DFT results

Task: estimate the DFT-HSE06 result for the O-site F dopant in low-density a-InGaZnO<sub>4</sub> (5.24 g/cc) (mean over sites) (remark: a learned potential made the glass; not checked against measurements; some of its traps are shallow in r2SCAN, and may ionise in a larger cell).
Answer: (+/-) thermodynamic transition level below the conduction band edge -0.45 eV